Zr₃HfScC₄Sb in #186, compare: mixture
functional: BEEF-vdW
formation energy calculated with the BEEF-vdW functional: -0.831 eV/atom
standard deviation σ_BEEF of the formation energy E_f: 0.187 eV/atom
spread of ΔE = E − E(competing-phase mixture): 23 meV atom⁻¹
ensemble fraction with E < E(competing-phase mixture): 3 %

nickel tin boride (Ni₂₀Sn₃B₆) in #225, compare: mixture
functional: BEEF-vdW
formation energy calculated with the BEEF-vdW functional: -0.240 eV/atom
standard deviation σ_BEEF of the formation energy E_f: 0.079 eV/atom
spread of ΔE = E − E(competing-phase mixture): 5 meV atom⁻¹
ensemble fraction with E < E(competing-phase mixture): 6 %

Mn4ScN5 in R-3m, compare: mixture
functional: BEEF-vdW
formation energy calculated with the BEEF-vdW functional: -0.523 eV/atom
standard deviation σ_BEEF of the formation energy E_f: 0.233 eV/atom
spread of ΔE = E − E(competing-phase mixture): 4 meV atom⁻¹
ensemble fraction with E < E(competing-phase mixture): 0.00 %

intermetallic NiRh₃ in #63, compare: elements
functional: BEEF-vdW
formation energy calculated with the BEEF-vdW functional: 0.072 eV/atom
standard deviation σ_BEEF of the formation energy E_f: 0.011 eV/atom